Calculated properties

Sn3Rh [Cmce] by r2SCAN meta-GGA => Im ε_inter at ħω = 0.5 eV 49, Im ε_inter at ħω = 0.75 eV 39, Im ε_inter at ħω = 1 eV 40, Im ε_inter at ħω = 1.25 eV 42, Im ε_inter at ħω = 1.5 eV 34, Im ε_inter at ħω = 2 eV 30
Pd2Ca2P [C2/c] by r2SCAN meta-GGA => volume 19.8 Å3/atom
Ni2HfYP2 [P6_3/mmc] by r2SCAN meta-GGA => Im ε_inter at ħω = 3 eV 9.6, Im ε_inter at ħω = 5 eV 11
NaPbClF2 [Cmcm] by r2SCAN meta-GGA => calculated minimum vertical gap between the valence and conduction bands 5.08 eV, calculated band-gap energy (incl. SOC) 4.19 eV